Calculated properties

PBEsol + Boltzmann transport with a constant mean free path run on L21 Pd2ScAl, cell and coordinates from the r²SCAN meta-GGA (remark: the same calculation in r2SCAN missed its lab check; the lattice has imaginary phonons at 295 K in one or more functionals) finished: low-field ordinary Hall constant at 295 K (positive if hole-like) = 1.46 ×10⁻¹⁰ m³/C
HSE06 + Boltzmann transport with a constant relaxation time run on LiSn in P2/m, geometry optimized at the r²SCAN level, axis convention b < a < c (remark: the same calculation in r2SCAN missed its lab check on Hall coefficients for a constant mean free path; so anisotropic that a polycrystal's value can lie far from the mean) finished: direction-averaged initial slope dρ_H/dB of the ordinary Hall resistivity at 295 K (negative if electron-like) = 0.649 ×10⁻¹⁰ m³/C
HSE06 + Boltzmann transport with a constant mean free path run on Zr3Al2 in P42/mnm, cell and coordinates from the r²SCAN meta-GGA (remark: the same calculation in r2SCAN missed its lab check; so anisotropic that a polycrystal's value can lie far from the mean) finished: ordinary low-field Hall coefficient R_H for B ∥ a at 295 K (negative for electrons) = 0.874 ×10⁻¹⁰ m³/C, ordinary part of the weak-field Hall coefficient at 295 K for H//c (R_H < 0 if electron-like) = 7.21 ×10⁻¹⁰ m³/C, direction-averaged initial slope dρ_H/dB of the ordinary Hall resistivity at 295 K (negative if electron-like) = 2.98 ×10⁻¹⁰ m³/C
r2SCAN + Boltzmann transport with a constant relaxation time run on L12 NbZn3, cell and coordinates from the r²SCAN meta-GGA (remark: this method missed its lab check on Hall coefficients for a constant mean free path; the mean Hall coefficient's sign depends on the scattering that is assumed) finished: low-field ordinary Hall constant at 295 K (positive if hole-like) = -2.31 ×10⁻¹⁰ m³/C
r2SCAN + Boltzmann transport with a constant mean free path run on YIr4B4 in P42/n, r2SCAN structure (remark: this method missed its lab check; so anisotropic that a polycrystal's value can lie far from the mean) finished: ordinary low-field Hall coefficient R_H for B ∥ a at 295 K (negative for electrons) = 5.55 ×10⁻¹⁰ m³/C, ordinary part of the weak-field Hall coefficient at 295 K for H//c (R_H < 0 if electron-like) = 0.465 ×10⁻¹⁰ m³/C, direction-averaged initial slope dρ_H/dB of the ordinary Hall resistivity at 295 K (negative if electron-like) = 3.86 ×10⁻¹⁰ m³/C
LAK + Boltzmann transport with a constant mean free path run on LaCu2Ge2 in I4/mmm, cell and coordinates from the r²SCAN meta-GGA (remark: the same calculation in r2SCAN missed its lab check) finished: ordinary low-field Hall coefficient R_H for B ∥ a at 295 K (negative for electrons) = 4.70 ×10⁻¹⁰ m³/C, ordinary part of the weak-field Hall coefficient at 295 K for H//c (R_H < 0 if electron-like) = 1.43 ×10⁻¹⁰ m³/C, direction-averaged initial slope dρ_H/dB of the ordinary Hall resistivity at 295 K (negative if electron-like) = 3.61 ×10⁻¹⁰ m³/C
HSE06 + Boltzmann transport with a constant mean free path run on LaRu4Sb12 in Im-3, cell and coordinates from the r²SCAN meta-GGA (remark: the same calculation in r2SCAN missed its lab check) finished: low-field ordinary Hall constant at 295 K (positive if hole-like) = 12.2 ×10⁻¹⁰ m³/C
PBEsol + Boltzmann transport with a constant relaxation time run on GeP3 in R-3m, cell and coordinates from the r²SCAN meta-GGA (remark: the same calculation in r2SCAN missed its lab check on Hall coefficients for a constant mean free path) finished: ordinary low-field Hall coefficient R_H for B ∥ a at 295 K (negative for electrons) = -5.14 ×10⁻¹⁰ m³/C, ordinary part of the weak-field Hall coefficient at 295 K for H//c (R_H < 0 if electron-like) = -4.49 ×10⁻¹⁰ m³/C, direction-averaged initial slope dρ_H/dB of the ordinary Hall resistivity at 295 K (negative if electron-like) = -4.93 ×10⁻¹⁰ m³/C
r2SCAN + Boltzmann transport with a constant relaxation time run on Au4Al in P213, r2SCAN structure (remark: this method missed its lab check on Hall coefficients for a constant mean free path; the mean Hall coefficient's sign depends on the scattering that is assumed) finished: low-field ordinary Hall constant at 295 K (positive if hole-like) = -3.06 ×10⁻¹⁰ m³/C
PBEsol + Boltzmann transport with a constant relaxation time run on C14 YOs2, cell and coordinates from the r²SCAN meta-GGA (remark: the same calculation in r2SCAN missed its lab check on Hall coefficients for a constant mean free path; a component's sign depends on the scattering that is assumed) finished: ordinary low-field Hall coefficient R_H for B ∥ a at 295 K (negative for electrons) = 2.03 ×10⁻¹⁰ m³/C, ordinary part of the weak-field Hall coefficient at 295 K for H//c (R_H < 0 if electron-like) = -1.93 ×10⁻¹⁰ m³/C, direction-averaged initial slope dρ_H/dB of the ordinary Hall resistivity at 295 K (negative if electron-like) = 0.710 ×10⁻¹⁰ m³/C
r2SCAN + Boltzmann transport with a constant mean free path run on MoAl12 in Im-3, cell and coordinates from the r²SCAN meta-GGA (remark: this method missed its lab check) finished: low-field ordinary Hall constant at 295 K (positive if hole-like) = -5.18 ×10⁻¹⁰ m³/C
r2SCAN + SOC + Boltzmann transport with a constant relaxation time run on HfWSi in Pnma, geometry optimized at the r²SCAN level, axis convention b < a < c (remark: the same calculation in r2SCAN missed its lab check on Hall coefficients for a constant mean free path; a component's sign depends on the scattering that is assumed) finished: ordinary low-field Hall coefficient R_H for B ∥ a at 295 K (negative for electrons) = -0.076 ×10⁻¹⁰ m³/C, low-field Hall coefficient R_0 for H ∥ b at T = 295 K = -9.05 ×10⁻¹⁰ m³/C, ordinary part of the weak-field Hall coefficient at 295 K for H//c (R_H < 0 if electron-like) = -0.498 ×10⁻¹⁰ m³/C, direction-averaged initial slope dρ_H/dB of the ordinary Hall resistivity at 295 K (negative if electron-like) = -3.21 ×10⁻¹⁰ m³/C
HSE06 + Boltzmann transport with a constant relaxation time run on CsCl-type LiHg in Pm-3m, cell and coordinates from the r²SCAN meta-GGA (remark: the same calculation in r2SCAN missed its lab check on Hall coefficients for a constant mean free path) finished: low-field ordinary Hall constant at 295 K (positive if hole-like) = -0.865 ×10⁻¹⁰ m³/C
PBEsol + Boltzmann transport with a constant relaxation time run on Rb2Au3Tl in Pmma, relaxed using the r2SCAN functional, a the shortest axis and c the longest (remark: the same calculation in r2SCAN missed its lab check on Hall coefficients for a constant mean free path; the mean Hall coefficient's sign depends on the scattering that is assumed; so anisotropic that a polycrystal's value can lie far from the mean) finished: ordinary low-field Hall coefficient R_H for B ∥ a at 295 K (negative for electrons) = -101 ×10⁻¹⁰ m³/C, low-field Hall coefficient R_0 for H ∥ b at T = 295 K = 57.7 ×10⁻¹⁰ m³/C, ordinary part of the weak-field Hall coefficient at 295 K for H//c (R_H < 0 if electron-like) = 34.1 ×10⁻¹⁰ m³/C, direction-averaged initial slope dρ_H/dB of the ordinary Hall resistivity at 295 K (negative if electron-like) = -3.23 ×10⁻¹⁰ m³/C
PBEsol + Boltzmann transport with a constant relaxation time run on Na3Pt4Ge4 in I-43m, cell and coordinates from the r²SCAN meta-GGA (remark: the same calculation in r2SCAN missed its lab check on Hall coefficients for a constant mean free path) finished: low-field ordinary Hall constant at 295 K (positive if hole-like) = 3.37 ×10⁻¹⁰ m³/C
PBEsol + Boltzmann transport with a constant relaxation time run on YRhIn in P-62m, cell and coordinates from the r²SCAN meta-GGA (remark: the same calculation in r2SCAN missed its lab check on Hall coefficients for a constant mean free path; so anisotropic that a polycrystal's value can lie far from the mean) finished: ordinary low-field Hall coefficient R_H for B ∥ a at 295 K (negative for electrons) = -0.908 ×10⁻¹⁰ m³/C, ordinary part of the weak-field Hall coefficient at 295 K for H//c (R_H < 0 if electron-like) = -8.62 ×10⁻¹⁰ m³/C, direction-averaged initial slope dρ_H/dB of the ordinary Hall resistivity at 295 K (negative if electron-like) = -3.48 ×10⁻¹⁰ m³/C
r2SCAN + SOC + Boltzmann transport with a constant relaxation time run on Li2Ga in Cmcm, r2SCAN-relaxed structure, c < a < b (remark: the same calculation in r2SCAN missed its lab check on Hall coefficients for a constant mean free path; a component's sign depends on the scattering that is assumed) finished: ordinary low-field Hall coefficient R_H for B ∥ a at 295 K (negative for electrons) = 1.48 ×10⁻¹⁰ m³/C, low-field Hall coefficient R_0 for H ∥ b at T = 295 K = 0.310 ×10⁻¹⁰ m³/C, ordinary part of the weak-field Hall coefficient at 295 K for H//c (R_H < 0 if electron-like) = 0.447 ×10⁻¹⁰ m³/C, direction-averaged initial slope dρ_H/dB of the ordinary Hall resistivity at 295 K (negative if electron-like) = 0.746 ×10⁻¹⁰ m³/C
PBEsol + Boltzmann transport with a constant relaxation time run on ScIr3B in Pm-3m, r2SCAN structure (remark: the same calculation in r2SCAN missed its lab check on Hall coefficients for a constant mean free path) finished: low-field ordinary Hall constant at 295 K (positive if hole-like) = 0.295 ×10⁻¹⁰ m³/C
HSE06 + Boltzmann transport with a constant mean free path run on ZrPdGe in Pnma, geometry optimized at the r²SCAN level, axis convention b < a < c (remark: the same calculation in r2SCAN missed its lab check; its Fermi surface is small, so slight doping could change this greatly) finished: ordinary low-field Hall coefficient R_H for B ∥ a at 295 K (negative for electrons) = -234 ×10⁻¹⁰ m³/C, low-field Hall coefficient R_0 for H ∥ b at T = 295 K = 111 ×10⁻¹⁰ m³/C, ordinary part of the weak-field Hall coefficient at 295 K for H//c (R_H < 0 if electron-like) = 93.6 ×10⁻¹⁰ m³/C, direction-averaged initial slope dρ_H/dB of the ordinary Hall resistivity at 295 K (negative if electron-like) = -9.84 ×10⁻¹⁰ m³/C
r2SCAN + Boltzmann transport with a constant mean free path run on B20 RhSn, cell and coordinates from the r²SCAN meta-GGA (remark: this method missed its lab check; the mean Hall coefficient's sign depends on the scattering that is assumed) finished: low-field ordinary Hall constant at 295 K (positive if hole-like) = 23.0 ×10⁻¹⁰ m³/C
PBEsol + Boltzmann transport with a constant relaxation time run on π-phase Mg3FeAl9Si5, cell and coordinates from the r²SCAN meta-GGA (remark: the same calculation in r2SCAN missed its lab check on Hall coefficients for a constant mean free path) finished: ordinary low-field Hall coefficient R_H for B ∥ a at 295 K (negative for electrons) = 9.47 ×10⁻¹⁰ m³/C, ordinary part of the weak-field Hall coefficient at 295 K for H//c (R_H < 0 if electron-like) = -6.96 ×10⁻¹⁰ m³/C, direction-averaged initial slope dρ_H/dB of the ordinary Hall resistivity at 295 K (negative if electron-like) = 4.00 ×10⁻¹⁰ m³/C
PBEsol + Boltzmann transport with a constant relaxation time run on LuCoGa5 in P4/mmm, cell and coordinates from the r²SCAN meta-GGA (remark: the same calculation in r2SCAN missed its lab check on Hall coefficients for a constant mean free path; the mean Hall coefficient's sign depends on the scattering that is assumed) finished: ordinary low-field Hall coefficient R_H for B ∥ a at 295 K (negative for electrons) = 0.815 ×10⁻¹⁰ m³/C, ordinary part of the weak-field Hall coefficient at 295 K for H//c (R_H < 0 if electron-like) = -2.60 ×10⁻¹⁰ m³/C, direction-averaged initial slope dρ_H/dB of the ordinary Hall resistivity at 295 K (negative if electron-like) = -0.323 ×10⁻¹⁰ m³/C
r2SCAN + SOC + Boltzmann transport with a constant relaxation time run on ZrRu3C in Pm-3m, cell and coordinates from the r²SCAN meta-GGA (remark: the same calculation in r2SCAN missed its lab check on Hall coefficients for a constant mean free path; the mean Hall coefficient's sign depends on the scattering that is assumed) finished: low-field ordinary Hall constant at 295 K (positive if hole-like) = 1.99 ×10⁻¹⁰ m³/C
r2SCAN + Boltzmann transport with a constant mean free path run on Ca3Pb in Pm-3m, r2SCAN structure (remark: this method missed its lab check; its Fermi surface is small, so slight doping could change this greatly; it has a gap, or nearly one, in some functional, so may be no metal; the lattice has imaginary phonons at 295 K in one or more functionals; the bands' parts of the mean Hall coefficient nearly cancel, so unequal scattering could change even its sign) finished: low-field ordinary Hall constant at 295 K (positive if hole-like) = -175 ×10⁻¹⁰ m³/C
r2SCAN + Boltzmann transport with a constant relaxation time run on La5Pb3As in P63/mcm, cell and coordinates from the r²SCAN meta-GGA (remark: this method missed its lab check on Hall coefficients for a constant mean free path; its Fermi surface is small, so slight doping could change this greatly; the mean Hall coefficient's sign depends on the scattering that is assumed) finished: ordinary low-field Hall coefficient R_H for B ∥ a at 295 K (negative for electrons) = 269 ×10⁻¹⁰ m³/C, ordinary part of the weak-field Hall coefficient at 295 K for H//c (R_H < 0 if electron-like) = -202 ×10⁻¹⁰ m³/C, direction-averaged initial slope dρ_H/dB of the ordinary Hall resistivity at 295 K (negative if electron-like) = 112 ×10⁻¹⁰ m³/C
r2SCAN + Boltzmann transport with a constant relaxation time run on KGa in Pnma, r2SCAN-optimized geometry with lattice parameters b < c < a (remark: this method missed its lab check on Hall coefficients for a constant mean free path; the mean Hall coefficient's sign depends on the scattering that is assumed; may not be converged; so anisotropic that a polycrystal's value can lie far from the mean; numerically unsure, as it hardly conducts in one direction) finished: ordinary low-field Hall coefficient R_H for B ∥ a at 295 K (negative for electrons) = 28.3 ×10⁻¹⁰ m³/C, low-field Hall coefficient R_0 for H ∥ b at T = 295 K = -28.4 ×10⁻¹⁰ m³/C, ordinary part of the weak-field Hall coefficient at 295 K for H//c (R_H < 0 if electron-like) = 25.3 ×10⁻¹⁰ m³/C, direction-averaged initial slope dρ_H/dB of the ordinary Hall resistivity at 295 K (negative if electron-like) = 8.39 ×10⁻¹⁰ m³/C
r2SCAN + SOC + Boltzmann transport with a constant mean free path run on ZrNiSb in Pnma, geometry optimized at the r²SCAN level, axis convention b < a < c (remark: the same calculation in r2SCAN missed its lab check) finished: ordinary low-field Hall coefficient R_H for B ∥ a at 295 K (negative for electrons) = 5.47 ×10⁻¹⁰ m³/C, low-field Hall coefficient R_0 for H ∥ b at T = 295 K = 3.48 ×10⁻¹⁰ m³/C, ordinary part of the weak-field Hall coefficient at 295 K for H//c (R_H < 0 if electron-like) = 1.83 ×10⁻¹⁰ m³/C, direction-averaged initial slope dρ_H/dB of the ordinary Hall resistivity at 295 K (negative if electron-like) = 3.59 ×10⁻¹⁰ m³/C
LAK + Boltzmann transport with a constant mean free path run on CsHg in P-1, relaxed using the r2SCAN functional, a the shortest axis and c the longest (remark: the same calculation in r2SCAN missed its lab check; the mean Hall coefficient's sign depends on the scattering that is assumed) finished: direction-averaged initial slope dρ_H/dB of the ordinary Hall resistivity at 295 K (negative if electron-like) = 1.50 ×10⁻¹⁰ m³/C
HSE06 + Boltzmann transport with a constant mean free path run on KAg2 in P63/mmc, cell and coordinates from the r²SCAN meta-GGA (remark: the same calculation in r2SCAN missed its lab check) finished: ordinary low-field Hall coefficient R_H for B ∥ a at 295 K (negative for electrons) = -0.950 ×10⁻¹⁰ m³/C, ordinary part of the weak-field Hall coefficient at 295 K for H//c (R_H < 0 if electron-like) = -4.51 ×10⁻¹⁰ m³/C, direction-averaged initial slope dρ_H/dB of the ordinary Hall resistivity at 295 K (negative if electron-like) = -2.14 ×10⁻¹⁰ m³/C
PBEsol + Boltzmann transport with a constant mean free path run on Ni3ZnB2 in C2/m, r2SCAN-optimized geometry with lattice parameters b < c < a (remark: the same calculation in r2SCAN missed its lab check) finished: direction-averaged initial slope dρ_H/dB of the ordinary Hall resistivity at 295 K (negative if electron-like) = 0.069 ×10⁻¹⁰ m³/C
HSE06 + Boltzmann transport with a constant relaxation time run on 1T'-MoTe2, geometry optimized at the r²SCAN level, axis convention b < a < c (remark: the same calculation in r2SCAN missed its lab check on Hall coefficients for a constant mean free path; without dispersion, so weakly bound layers or chains may lie too far apart; its Fermi surface is small, so slight doping could change this greatly; so anisotropic that a polycrystal's value can lie far from the mean) finished: direction-averaged initial slope dρ_H/dB of the ordinary Hall resistivity at 295 K (negative if electron-like) = -160 ×10⁻¹⁰ m³/C
r2SCAN + Boltzmann transport with electron-phonon scattering run on YAu in Cmcm, axes a < c < b (remark: this method missed its lab check on Hall coefficients for a constant mean free path; the functionals disagree on the Hall coefficient's sign) finished: ordinary low-field Hall coefficient R_H for B ∥ a at 295 K (negative for electrons) = -6.11 ×10⁻¹⁰ m³/C, low-field Hall coefficient R_0 for H ∥ b at T = 295 K = -0.474 ×10⁻¹⁰ m³/C, ordinary part of the weak-field Hall coefficient at 295 K for H//c (R_H < 0 if electron-like) = 6.22 ×10⁻¹⁰ m³/C, direction-averaged initial slope dρ_H/dB of the ordinary Hall resistivity at 295 K (negative if electron-like) = -0.120 ×10⁻¹⁰ m³/C